PW6B95-D3(BJ)//ωB97X-D3(BJ) run on bimolecular gas-phase O-transfer step from CuI + N2O to CuOI + N2 (remark: the same calculation in ωB97M-V missed its lab check on transition metals' reaction enthalpies) finished: reaction enthalpy at 298 K = -0.2 kJ/mol
PBE0-D3(BJ)//ωB97X-D3(BJ) run on the gas-phase protolysis MoOF4 + CH3CH(CH3)OH → MoO(CH3CH(CH3)O)F3 + HF (remark: the same calculation in ωB97M-V missed its lab check on transition metals' reaction enthalpies) finished: reaction enthalpy at 298 K = -15.6 kJ/mol
PW6B95-D3(BJ)//ωB97X-D3(BJ) run on the gas-phase abstraction CoH(PF3)4 + Cl → Co(PF3)4 + HCl (remark: the same calculation in ωB97M-V missed its lab check on transition metals' reaction enthalpies) finished: reaction enthalpy at 298 K = -157.1 kJ/mol
PW6B95-D3(BJ)//ωB97X-D3(BJ) run on the gas-phase addition RuO4 + HF → RuO3(OH)F (remark: not checked against measurements; a species has a lower, rearranged form) finished: reaction enthalpy at 298 K = 86.5 kJ/mol
PW6B95-D3(BJ)//ωB97X-D3(BJ) run on WF5 + GeH3F abstraction channel of the gas-phase WF6 + GeH3 reaction (remark: the same calculation in ωB97M-V missed its lab check on transition metals' reaction enthalpies; strong spin-orbit coupling is left out) finished: reaction enthalpy at 298 K = -34.4 kJ/mol
r2SCAN-D4//ωB97X-D3(BJ) run on gas-phase formation of Rh(NH2)2F4 and HF from Rh(NH2)F5 and NH3 by protonolysis (remark: the same calculation in ωB97M-V missed its lab check on transition metals' reaction enthalpies; spin-contaminated) finished: reaction enthalpy at 298 K = -104.9 kJ/mol
ωB97M-V//ωB97X-D3(BJ) run on gas-phase formation of InH2F and HF from InHF2 and H2 by protonolysis finished: reaction enthalpy at 298 K = 42.4 kJ/mol, Gibbs energy of reaction at 100 °C and 1 bar = 36.2 kJ/mol, Gibbs energy of reaction at 200 °C and 1 bar = 34.7 kJ/mol, Gibbs energy of reaction at 300 °C and 1 bar = 33.4 kJ/mol, Gibbs energy of reaction at 400 °C and 1 bar = 32.2 kJ/mol
CCSD(T)//ωB97X-D3(BJ) run on the gas-phase protolysis TiFI3 + HF → TiF2I2 + HI (remark: the same calculation in ωB97M-V missed its lab check on transition metals' reaction enthalpies) finished: reaction enthalpy at 298 K = -17.8 kJ/mol
PW6B95-D3(BJ)//ωB97X-D3(BJ) run on the gas-phase oxidative addition Rh(acac)(CO) + GeH4 → RhH(GeH3)(acac)(CO), acac: acetylacetonate (remark: the same calculation in ωB97M-V missed its lab check on transition metals' reaction enthalpies) finished: reaction enthalpy at 298 K = -147.3 kJ/mol
r2SCAN-D4//ωB97X-D3(BJ) run on gas-phase formation of Sc(OH)2Br and HBr from Sc(OH)Br2 and H2O by protonolysis (remark: the same calculation in ωB97M-V missed its lab check on transition metals' reaction enthalpies) finished: reaction enthalpy at 298 K = 37.7 kJ/mol
ωB97M-V//ωB97X-D3(BJ) run on the gas-phase ligand exchange SnCl2 + SiH2I2 → SnClI + SiH2ClI (remark: not checked against measurements) finished: reaction enthalpy at 298 K = -25.7 kJ/mol, Gibbs energy of reaction at 100 °C and 1 bar = -29.9 kJ/mol, Gibbs energy of reaction at 200 °C and 1 bar = -31.0 kJ/mol, Gibbs energy of reaction at 300 °C and 1 bar = -32.2 kJ/mol, Gibbs energy of reaction at 400 °C and 1 bar = -33.3 kJ/mol
ωB97M-V//PBE0-D3(BJ) run on the gas-phase reaction CH2CCHCHCHCCH → CHCCHCHCHCCH + H finished: reaction enthalpy at 298 K = 343.8 kJ/mol
ωB97M-V//ωB97X-D3(BJ) run on W(CH2)(CH3)5 + NH3 abstraction channel of the gas-phase W(CH3)6 + NH2 reaction (remark: this method missed its lab check on transition metals' reaction enthalpies; a species has a lower, rearranged form) finished: reaction enthalpy at 298 K = -41.7 kJ/mol, Gibbs energy of reaction at 100 °C and 1 bar = -49.8 kJ/mol, Gibbs energy of reaction at 200 °C and 1 bar = -51.6 kJ/mol, Gibbs energy of reaction at 300 °C and 1 bar = -53.4 kJ/mol, Gibbs energy of reaction at 400 °C and 1 bar = -55.2 kJ/mol
r2SCAN-D4//ωB97X-D3(BJ) run on gas-phase protolytic ligand exchange SiH2(N(CH3)2)(OCH3) + CH3OH → SiH(N(CH3)2)(OCH3)2 + H2 finished: reaction enthalpy at 298 K = -115.3 kJ/mol
ωB97M-V//ωB97X-D3(BJ) run on gas-phase formation of Rh(NH2)2Cl and HCl from Rh(NH2)Cl2 and NH3 by protonolysis (remark: this method missed its lab check on transition metals' reaction enthalpies) finished: reaction enthalpy at 298 K = 42.1 kJ/mol, Gibbs energy of reaction at 100 °C and 1 bar = 50.4 kJ/mol, Gibbs energy of reaction at 200 °C and 1 bar = 52.2 kJ/mol, Gibbs energy of reaction at 300 °C and 1 bar = 53.8 kJ/mol, Gibbs energy of reaction at 400 °C and 1 bar = 55.2 kJ/mol
PW6B95-D3(BJ)//ωB97X-D3(BJ) run on gas-phase protolytic ligand exchange between HfI4 and (CH3)2NNH2 forming Hf(CH3N(CH3)NH)I3 and HI (remark: the same calculation in ωB97M-V missed its lab check on transition metals' reaction enthalpies) finished: reaction enthalpy at 298 K = -2.8 kJ/mol
r2SCAN-D4//ωB97X-D3(BJ) run on the gas-phase ligand exchange CuI + SiH(CH3)3 → CuH + SiI(CH3)3 (remark: not checked against measurements) finished: reaction enthalpy at 298 K = 54.2 kJ/mol
PW6B95-D3(BJ)//ωB97X-D3(BJ) run on the gas-phase ligand exchange MoO2F2 + SiCl4 → MoO2ClF + SiCl3F (remark: not checked against measurements) finished: reaction enthalpy at 298 K = -53.2 kJ/mol
ωB97M-V//ωB97X-D3(BJ) run on gas-phase abstraction Si(CH3)3(N(CH3)2) + F → Si(CH2)(CH3)2(N(CH3)2) + HF finished: reaction enthalpy at 298 K = -136.9 kJ/mol, Gibbs energy of reaction at 100 °C and 1 bar = -145.3 kJ/mol, Gibbs energy of reaction at 200 °C and 1 bar = -147.5 kJ/mol, Gibbs energy of reaction at 300 °C and 1 bar = -149.7 kJ/mol, Gibbs energy of reaction at 400 °C and 1 bar = -152.0 kJ/mol
PW6B95-D3(BJ)//ωB97X-D3(BJ) run on gas-phase ligand exchange Mo((CH3)3CN)2Cl2 + SiH3N(CH3)2 → Mo((CH3)3CN)2(N(CH3)2)Cl + SiH3Cl (remark: not checked against measurements) finished: reaction enthalpy at 298 K = 6.2 kJ/mol
PW6B95-D3(BJ)//ωB97X-D3(BJ) run on gas-phase formation of TaBrF4 and HBr from TaBr2F3 and HF by protonolysis (remark: the same calculation in ωB97M-V missed its lab check on transition metals' reaction enthalpies) finished: reaction enthalpy at 298 K = -29.8 kJ/mol
PBE0-D3(BJ)//ωB97X-D3(BJ) run on Ir(PF3)4 + NH3 abstraction channel of the gas-phase IrH(PF3)4 + NH2 reaction (remark: the same calculation in ωB97M-V missed its lab check on transition metals' reaction enthalpies; strong spin-orbit coupling is left out) finished: reaction enthalpy at 298 K = -99.9 kJ/mol
ωB97M-V//ωB97X-D3(BJ) run on formation of Ti(GeH2Br)Br3 from TiBr4 and GeH2 via gas-phase insertion (remark: this method missed its lab check on transition metals' reaction enthalpies; the bond is only partly broken in the product) finished: reaction enthalpy at 298 K = -106.8 kJ/mol, Gibbs energy of reaction at 100 °C and 1 bar = -53.0 kJ/mol, Gibbs energy of reaction at 200 °C and 1 bar = -38.2 kJ/mol, Gibbs energy of reaction at 300 °C and 1 bar = -23.4 kJ/mol, Gibbs energy of reaction at 400 °C and 1 bar = -8.8 kJ/mol
PBE0-D3(BJ)//ωB97X-D3(BJ) run on gas-phase ligand-exchange reaction SiH2ClCH3 + BH3 → SiH3Cl + BH2CH3 (remark: not checked against measurements) finished: reaction enthalpy at 298 K = -6.1 kJ/mol
r2SCAN-D4//ωB97X-D3(BJ) run on gas-phase ligand-exchange reaction RhH(CO)4 + In(CH3)3 → Rh(CH3)(CO)4 + InH(CH3)2 (remark: not checked against measurements) finished: reaction enthalpy at 298 K = 46.6 kJ/mol
r2SCAN-D4//ωB97X-D3(BJ) run on the gas-phase ligand exchange RhHF5 + SiH4 → RhH2F4 + SiH3F (remark: not checked against measurements; a species has a lower, rearranged form; a species is a high-lying quartet, not what would really form) finished: reaction enthalpy at 298 K = -121.1 kJ/mol
ωB97M-V//ωB97X-D3(BJ) run on the gas-phase protolysis TaH3Cp2 + HCl → TaH2Cp2Cl + H2 (remark: this method missed its lab check on transition metals' reaction enthalpies) finished: reaction enthalpy at 298 K = -72.8 kJ/mol, Gibbs energy of reaction at 100 °C and 1 bar = -65.2 kJ/mol, Gibbs energy of reaction at 200 °C and 1 bar = -63.3 kJ/mol, Gibbs energy of reaction at 300 °C and 1 bar = -61.6 kJ/mol, Gibbs energy of reaction at 400 °C and 1 bar = -60.0 kJ/mol
PBE0-D3(BJ)//ωB97X-D3(BJ) run on the gas-phase abstraction Si(OCH3)4 + Cl → Si(OCH2)(OCH3)3 + HCl finished: reaction enthalpy at 298 K = -32.5 kJ/mol
PBE0-D3(BJ)//ωB97X-D3(BJ) run on formation of SiH2ClSiCl3 from SiHCl3 and SiHCl via gas-phase insertion finished: reaction enthalpy at 298 K = -202.2 kJ/mol
ωB97M-V//ωB97X-D3(BJ) run on formation of In(N(CH3)2)F2 and Al(N(CH3)2)2F from InF3 and Al(N(CH3)2)3 via gas-phase ligand exchange (remark: not checked against measurements) finished: reaction enthalpy at 298 K = -74.0 kJ/mol, Gibbs energy of reaction at 100 °C and 1 bar = -85.0 kJ/mol, Gibbs energy of reaction at 200 °C and 1 bar = -87.4 kJ/mol, Gibbs energy of reaction at 300 °C and 1 bar = -89.6 kJ/mol, Gibbs energy of reaction at 400 °C and 1 bar = -91.8 kJ/mol
r2SCAN-D4//ωB97X-D3(BJ) run on the gas-phase silylation Sc(Me-amd)Cp2 + Si2H6 → Sc(SiH3)Cp2 + SiH3N(C(CH3)(NCH3))(CH3), Me-amd: N,N'-dimethylacetamidinate (remark: not checked against measurements) finished: reaction enthalpy at 298 K = 139.4 kJ/mol
PBE0-D3(BJ)//ωB97X-D3(BJ) run on gas-phase abstraction TaH3Cp2 + F → TaH2Cp2 + HF (remark: the same calculation in ωB97M-V missed its lab check on transition metals' reaction enthalpies; strong spin-orbit coupling is left out) finished: reaction enthalpy at 298 K = -293.6 kJ/mol